First-principles data

formula, system, functional, remark, result
a-SiO2 carrying 2.1 trimethylsilyloxy groups and 2.1 OH per square nanometre, "O atom (in C5H8O2; bonded to C, and to Si of the surface; accepting an H bond from O) of reacted acetylacetone (enol) (turned into C6H11O2 (with CH3 from the slab, on Si)), θ = 0.69 nm⁻²", r²SCAN ΔSCF on r²SCAN+rVV10 geometries, "its lab check passed, but had no case like this; one small patch, and a learned potential made the glass; the surface is metastable, as it has a lower form; other products may be lower", "O 1s binding energy (referenced to the vacuum level of the adsorbate-free surface, calibrated to one measured line) 536.62 eV; O 1s relative binding energy (substrate line set to zero) -0.96 eV; O 1s CLS in the initial-state approximation, relative to the substrate peak -0.65 eV; core-hole screening contribution to the O 1s BE shift relative to the substrate signal -0.31 eV"
"fluorinated w-ZnO(10-10), 11.9 F nm⁻²", "surface O atom (bonded to 3 Zn; 2.7 Å below the adsorbate-free surface's top heavy atom) beside intact adsorbed SiMe3Cl, θ = 0.75 nm⁻²", HSE06 ΔSCF on r²SCAN+rVV10 geometries, "its lab check passed, but had no case like this; the surface is metastable, as it has a lower form; at best metastable, as a reacted form is lower; a bond of the surface opens", "O 1s binding energy (referenced to the vacuum level of the adsorbate-free surface, calibrated to one measured line) 536.53 eV; O 1s relative binding energy (substrate line set to zero) -0.72 eV"
"hydroxylated m-HfO2(-111) surface with terminal OH, bridging OH and H2O coverages of 2.3, 2.3 and 2.3 nm⁻²", "surface O atom (bonded to H and 3 Hf; donating an H bond to S; 1.3 Å below the adsorbate-free surface's top heavy atom) beside reacted H2S (split into SH (on Hf) and H (on O)), θ = 0.76 nm⁻²", PBEsol ΔSCF on r²SCAN+rVV10 geometries, "its lab check passed, but had no case like this; other products may be lower", "O 1s binding energy (referenced to the vacuum level of the adsorbate-free surface, calibrated to one measured line) 536.16 eV; O 1s relative binding energy (substrate line set to zero) 1.27 eV"
hydroxylated monoclinic ZrO2 (001) facet with 7.5 μ-OH groups per nm², "surface O atom (bonded to 2 Zr, and to Si of the adsorbate; level with the adsorbate-free surface's top heavy atom) beside the adsorbed product of the step O-H* + SiMe3(NMe2) → O-SiMe3* + HNMe2, θ = 0.93 nm⁻²", PBEsol ΔSCF on r²SCAN+rVV10 geometries, "its lab check passed, but had no case like this; the product may have lower forms", "O 1s binding energy (referenced to the vacuum level of the adsorbate-free surface, calibrated to one measured line) 535.58 eV; O 1s relative binding energy (substrate line set to zero) 0.45 eV"
(001)-oriented anatase TiO2 after surface hydroxylation (4.7 × 10¹⁴ terminal OH groups/cm²), "surface O atom (bonded to H and 2 Ti; 1.0 Å below the adsorbate-free surface's top heavy atom) beside the adsorbed product of the step O-TiBr3* + H2O → O-TiBr2(OH)* + HBr (earlier: TiBr4 binds at O-H and loses Br as HBr), θ = 0.78 nm⁻²", PBEsol ΔSCF on r²SCAN+rVV10 geometries, "its lab check passed, but had no case like this; the real surface's full reconstruction is left out; the product may have lower forms", "O 1s binding energy (referenced to the vacuum level of the adsorbate-free surface, calibrated to one measured line) 536.97 eV; O 1s relative binding energy (substrate line set to zero) 1.28 eV"
α-Al2O3 with a hydroxylated (0001) facet carrying terminal OH at 5.1 nm⁻² and bridged OH at 5.1 nm⁻², "surface O atom (bonded to 2 H and Al; donating an H bond to Cl; level with the adsorbate-free surface's top heavy atom; one of 2 alike) beside reacted HCl (split into Cl (with no bond to the surface) and H (on O)), θ = 0.73 nm⁻²", PBEsol ΔSCF on r²SCAN+rVV10 geometries, "its lab check passed, but had no case like this; other products may be lower", "O 1s binding energy (referenced to the vacuum level of the adsorbate-free surface, calibrated to one measured line) 540.29 eV; O 1s relative binding energy (substrate line set to zero) 3.78 eV"